With PET-MAD-S 1.6 (machine-learned potential), we obtain for SC16 gallium(III) arsenide [Pa-3] (-3% axial strain in the [111] direction) an energy difference ΔE with respect to the unstrained lattice of 7.048 meV atom⁻¹ and a longitudinal stress in uniaxial tension (+) or compression (−) of -3.601 GPa.